{"formula": "zinc-blende boron nitride", "case": "cobalt dopant on a boron site, charge +1, spin 1/2, about Cs symmetry, nucleus: Co with 4 N at 1.74 to 1.75 Å, part of the defect and with the most spin", "xc": "HSE06", "remark": "transition-metal guests' couplings missed their lab check; the orbital term is left out, and may be large", "smallest-magnitude principal value of the ⁵⁹Co hyperfine tensor [MHz]": 0.95, "⁵⁹Co principal hyperfine coupling constant (second largest in magnitude) [MHz]": 138, "⁵⁹Co A-tensor principal component (largest in magnitude) [MHz]": -351, "core spin-polarization correction to the ⁵⁹Co isotropic hyperfine parameter a_iso [MHz]": -187}